## an isolated pair of neutral Fe and I atoms, lowest electronic state found, classical scattering by the repulsive part of the potential, by centre-of-mass energy
scalar-relativistic MP2 results
remark: not checked against measurements; less sure, as one determinant describes the pair poorly
momentum-transfer cross section (at 100 eV): 4.51 Å²
momentum-transfer cross section (at 300 eV): 2.84 Å²
momentum-transfer cross section (at 1000 eV): 1.51 Å²